Calculated properties

Compound, Space group, System, Theory, Remark, Result
4H-CSi, #186, shear strain of +1.5% between the [0001] and [1-100] directions, DFT (PBEsol), -, strain energy 1.147 meV per atom; tangential stress 2.333 GPa
Cu2O, #224, "biaxial ε∥ = +1%, (110) plane", DFT (PBEsol), -, "strain energy 0.247 meV per atom; average in-plane normal stress (+ tensile, − compressive) 0.327 GPa"
Cl4LiSc, #10, -, PET-OMAD-S+D3(BJ) (machine-learned potential), -, cell volume per atom 21.0 Å³/atom
SrMg2InSn, I4mm, -, r2SCAN meta-GGA, -, cell volume per atom 27.9 Å³/atom
CaF6VZn, #149, at the lattice parameters of SrVZnF6, HSE06 hybrid DFT, -, lowest optical phonon frequency at Γ (imaginary shown as negative) 132.7 cm^-1
CaF6Sn, #149, at a pressure of 4 GPa, DFT-LDA, -, static dielectric constant ε0 6.9
AgCdZr, #194, -, TM, -, DOS near EF (about ±0.2 eV) 0.470 states/eV per atom
TiSiC2, P3m1, -1% uniaxial strain along [0001], HSE06 hybrid DFT, -, calculated E_gap 1.74 eV
Fe2MnTi3, #123, at a pressure of 2 GPa, r2SCAN meta-GGA, -, lowest optical phonon frequency at Γ (imaginary shown as negative) 132.7 cm^-1
Cd4SSe2Te, #65, -, r2SCAN meta-GGA, without LO-TO splitting, top zone-centre optical mode 196 cm^-1
BaBi2CaZn, #36, "biaxial ε∥ = +1%, (001) plane", DFT (PBEsol), -, "strain energy 1.632 meV per atom; average in-plane normal stress (+ tensile, − compressive) 0.826 GPa"
C4CaY, #65, +3% axial strain in the [001] direction, r2SCAN+D3(BJ), -, "DOS near EF (about ±0.2 eV) 0.147 states/eV per atom; strain energy 6.256 meV per atom; σ (uniaxial, tension positive) 4.332 GPa"